DFT results

compound & space group & system & theory & remark & result \\
\hline
TaAu & Cmme, no. 67 & - & PBEsol & - & bulk modulus 199 GPa \\
VFeO3 & R3, no. 146 & - & WC & doubtful: it includes the strain energy of another functional's geometry & formation energy -2.05 eV per atom \\
Pt2AuCu2 & C2/m, no. 12 & - & BEEF-vdW & - & formation energy -0.06 eV per atom \\
NiPd5GeSi2 & Amm2, no. 38 & - & MACE-MPA-0 (machine-learned potential) & without LO-TO splitting & highest zone-center phonon 365 cm⁻¹ \\
Nb2VCu & Ama2 & - & SevenNet-0 (machine-learned potential) & - & lowest optical phonon at the zone centre (negative if imaginary) 105.4 cm⁻¹ \\
Al2In2PAsSb2 & Fmm2, no. 42 & uniaxial strain ε = -2% along [100] & PBEsol & without LO-TO splitting & highest zone-center phonon 376 cm⁻¹ \\
Zr2AuCu & I4/mmm, no. 139 & - & PET-OMat-S (machine-learned potential) & doubtful: it relaxed to a cell whose proportions differ from the given one's by over 8% & volume 18.7 Å³ per atom \\
AuNiSb & F-43m, no. 216 & - & LDA & - & formation energy -0.10 eV per atom \\